Calculated properties

FrPb2Cl5 (space group I4/mcm) by r²SCAN+rVV10 => formation energy from the elements -1.69 eV atom⁻¹
LaY3Cu2 (space group P4/mmm) by r²SCAN => formation energy from the elements -0.12 eV atom⁻¹
Fe2Ni6Ge (space group C2/m) by r²SCAN => formation energy from the elements -0.11 eV atom⁻¹
C2H8N2O3Pt (space group P212121) by r²SCAN+rVV10 => formation energy from the elements -0.57 eV atom⁻¹